CrFe4Co in F-43m, #216 | r²SCAN | lowest Γ-point phonon frequency excluding acoustic modes (imaginary reported as negative): 113.9 cm^-1
BaPd5 in P6/mmm, #191 | r2SCAN+rVV10 | cell volume per atom: 19 A^3/atom
Rb2Ca2AsSb in P4mm, #99 | HSE | heat of formation: -0.9 eV atom⁻¹
SrAg2GaAl in Imm2, #44, on the lattice of SrAg2GaSn | HSE | calculated E_g: 0.0 eV
Li2SnGeSeS3 in Cm, #8 | r²SCAN | reciprocal of the direction-averaged inverse hole effective mass: 0.572 m0 | highest phonon frequency at q = 0 for the cell used in the calculation: 382.3 cm^-1
Rb2Cu2HfS4 in C222, #21, +3% uniaxial strain along [001] | HSEsol | cell volume per atom: 24 A^3/atom
Ca4BiSeSI in I-4m2, #119 | r2SCAN+D4 | conduction-band effective mass: 0.33 m0
BaCu2Al in R-3m | r²SCAN (remark: without LO-TO splitting) | maximum zone-center phonon frequency (no LO-TO splitting): 313 cm^-1
Ag2HgSiSe3Te in Cm, #8, +1.5% biaxial strain in the (001) plane | PET-OMat-S (machine-learned potential) | cell volume per atom: 28 A^3/atom
CaLi2 in Fd-3m, #227 | LDA (VWN) | density of electronic states g(E) within roughly 0.2 eV on either side of the Fermi level: 0.844 states/eV per atom
Cu2HgSnSe2Te2 in Fmm2, #42, +0.5% uniaxial strain along [010] | HSE | cell volume per atom: 28 A^3/atom
CsBaCO3F in P-6m2, #187 | DD-r2SCANH | calculated E_g: 8.4 eV